Simulation summary

Cs₃DyF₆ (space group C2/m) | r2SCAN shifted to the HSE06 gap (remark: 4f levels left out) | E_onset (direct absorption, α = 1/μm) 8.33 eV | calculated energy difference ΔE (absorption onset minus band gap) 0.21 eV | E_onset (direct absorption, α = 10/μm) 9.45 eV | 589 nm absorption coefficient due to k-conserving transitions 0.00 per μm | theoretical maximum power conversion efficiency of a 0.5 μm thick solar cell from direct absorption 0.0 %